Computed values

Formula, Case, Method, Remark, Result
the transition state of the gas-phase oxidative addition RhCl(CO)2 + CH3CH2I → Rh(C2H5)ClI(CO)2, singlet path, ωB97X-D3(BJ), -, imaginary frequency magnitude 320 cm⁻¹; sum of Hirshfeld charges on the atoms of the first reactant -0.12 e
transition state of the gas-phase oxygen transfer MoO3 + CO → MoO2 + CO2, on the triplet surface, ωB97X-D3(BJ), -, imaginary frequency magnitude 377 cm⁻¹; molybdenum–carbon interatomic distance for the additional bond joining the reactants 2.32 angstrom; MBO(Mo–C) for the additional bond between reactants 1 and 2 0.31; sum of Hirshfeld charges on the atoms of the first reactant -0.18 e; N_α − N_β on the first reactant fragment 1.80
SiHCl₃ + Al(CH₃)₃ → SiHCl₂CH₃ + Al(CH₃)₂Cl ligand-exchange transition state in the gas phase, S = 0 pathway, ωB97X-D3(BJ), -, imaginary frequency magnitude 84 cm⁻¹; sum of Hirshfeld charges on the atoms of the first reactant -0.11 e
transition state for gas-phase addition of HI to WO₂Cl₂ to form WO(OH)Cl₂I, S = 0 pathway, ωB97X-D3(BJ), -, imaginary frequency magnitude 1156 cm⁻¹; sum of Hirshfeld charges on the atoms of the first reactant 0.08 e
Nb(CH₃O)₅ + Si₂H₆ → NbH(CH₃O)₄ + CH₃OSiH₂SiH₃ ligand-exchange transition state in the gas phase, S = 0 pathway, ωB97X-D3(BJ), -, imaginary frequency magnitude 97 cm⁻¹; niobium–silicon interatomic distance for the additional bond joining the reactants 2.97 angstrom; MBO(Nb–Si) for the additional bond between reactants 1 and 2 0.23; sum of Hirshfeld charges on the atoms of the first reactant 0.20 e
transition state of the gas-phase abstraction Ru(C6H6)(chd) + H → Ru(cyclo[CH2CHCHCHCHCH])(C6H6) + H2, "doublet path; chd: 1,3-cyclohexadiene", ωB97X-D3(BJ), -, imaginary frequency magnitude 1202 cm⁻¹; sum of Hirshfeld charges on the atoms of the first reactant 0.05 e; N_α − N_β on the first reactant fragment 0.54
saddle point of the gas-phase HfCl₄ + Si(OH)(OSiH₃)₃ → Hf(OH)Cl₃ + SiCl(OSiH₃)₃ reaction, singlet path; second reactant: a molecular model of a lone silanol; surface modeled: silica, ωB97X-D3(BJ), "another of the model's groups binds in the highest saddle, which may lie too low", imaginary frequency magnitude 280 cm⁻¹; hafnium–oxygen interatomic distance for the additional bond joining the reactants 2.25 angstrom; MBO(Hf–O) for the additional bond between reactants 1 and 2 0.38; sum of Hirshfeld charges on the atoms of the first reactant 0.00 e
WOCl₄ + Al(CH₃)₃ → WO(CH₃)Cl₃ + Al(CH₃)₂Cl ligand-exchange transition state in the gas phase, step 1 of the 2-step singlet mechanism, ωB97X-D3(BJ), -, imaginary frequency magnitude 54 cm⁻¹; sum of Hirshfeld charges on the atoms of the first reactant 0.14 e
transition state of the gas-phase ligand exchange Ru(CH3)Cp(CO)2 + AlH3 → RuH(CH3)(CO)2 + AlH2Cp, step 1 of the 2-step singlet mechanism, ωB97X-D3(BJ), -, imaginary frequency magnitude 292 cm⁻¹; ruthenium–aluminum interatomic distance for the additional bond joining the reactants 3.09 angstrom; MBO(Ru–Al) for the additional bond between reactants 1 and 2 0.14; sum of Hirshfeld charges on the atoms of the first reactant 0.23 e
transition state of the gas-phase protolysis CoCp(CO)2 + HCl → CoCl(CO)2 + CpH, S = 0 pathway, ωB97X-D3(BJ), -, imaginary frequency magnitude 755 cm⁻¹; sum of Hirshfeld charges on the atoms of the first reactant 0.42 e
transition state of the gas-phase reaction MoO2Br2 + B(OH)(OSiH3)2 → MoO2(OB(OSiH3)2)Br + HBr, singlet path; second reactant: a molecular model of boron's hydroxyl; surface modeled: silica, ωB97X-D3(BJ), "another of the model's groups binds in the highest saddle, which may lie too low", imaginary frequency magnitude 815 cm⁻¹; molybdenum–oxygen interatomic distance for the additional bond joining the reactants 2.49 angstrom; MBO(Mo–O) for the additional bond between reactants 1 and 2 0.12; sum of Hirshfeld charges on the atoms of the first reactant -0.02 e
first-order saddle point along the gas-phase abstraction path from MoO₂Br₂ + SiCl₃ to MoO₂Br + SiBrCl₃, on the doublet potential energy surface, ωB97X-D3(BJ), -, imaginary frequency magnitude 45 cm⁻¹; molybdenum–silicon interatomic distance for the additional bond joining the reactants 2.77 angstrom; MBO(Mo–Si) for the additional bond between reactants 1 and 2 0.45; sum of Hirshfeld charges on the atoms of the first reactant -0.09 e; N_α − N_β on the first reactant fragment 0.70